formula & symmetry & system & method & remark & result \\
\hline
HfSiTa & P4/nmm & - & SOGGA & - & V/N 17.3 Å³ per atom \\
NaHS & P21/m & - & GW (G0W0@r2SCAN) & - & calculated direct band gap 5.743 eV \\
Ba2S2Te2Ti & I4/mmm & - & r2SCAN-L & - & electronic DOS in a window of about ±0.2 eV centered on the Fermi energy 0.170 states/eV per atom \\
BeCu2Cl4 & I-42m & - & PET-OMat-S+D3(BJ) (machine-learned potential) & - & V/N 19.4 Å³ per atom \\
Mg2N2Sr & P-3m1 & -1.5% uniaxial strain parallel to [1-100] & OFR2 & - & V/N 14.1 Å³ per atom \\
Mg2Zn3S3Te2 & R3m & - & PET-OMAD-S (machine-learned potential) & without LO-TO splitting & ω_max(Γ) 380 cm⁻¹ \\
AuAg4In & Pm & - & optB88-vdW & - & electronic DOS in a window of about ±0.4 eV centered on the Fermi energy 0.285 states/eV per atom \\
ordered LaAl0.25Ga0.75 & Cm & - & CHGNet 0.3.0 (machine-learned potential) & doubtful: it relaxed to a cell whose proportions differ from the given one's by over 8% & V/N 28.3 Å³ per atom \\
CuLaS2 & P-42_1m & - & PET-OMAD-S (machine-learned potential) & - & ΔE_f -1.32 eV atom⁻¹ \\
Ca2Au & Cmce & -0.5% uniaxial strain along [100] & HISS & - & calculated bandgap energy 0.00 eV \\
Sr2MgSb2 & Cmc21 & - & PET-MAD-S 1.6 (machine-learned potential) & - & lowest Γ-point phonon frequency excluding acoustic modes (imaginary reported as negative) 60.89 cm⁻¹ \\
Ba2SeSr2Te7Ti2 & P1 & at a pressure of 6 GPa & DFT-PBEsol & - & unit-cell edge length a 6.821 Å; lattice constant b 6.449 Å; length of lattice vector c 9.856 Å; density 6.266 g/cm^3; mean nearest-neighbour (NN) spacing 2.700 Å; shortest Te–X distance (X in the first shell) 2.512 Å \\